r2SCAN meta-GGA run on Ba8ZrNb19O36 in P4/mmm finished: volume = 13.4 Å³/atom